Computed values

formula & space group & system & method & remark & m$_{e}$* [m0] \\
\hline
K$_{3}$AuO (potassium auride oxide) & No. 221 & -1.5% biaxial strain in the (001) plane & WC & doubtful & 0.34 \\
InAl$_{2}$As$_{2}$Sb & No. 119 & on the lattice of InAl2P2Sb & DFT-PBEsol & - & 0.15 \\
NaTlO2 & R-3m & at 3 GPa & DFT (LDA) & - & 0.22 \\
InBr (indium(I) bromide) & No. 63 & - & DFT (LDA) & - & 0.20 \\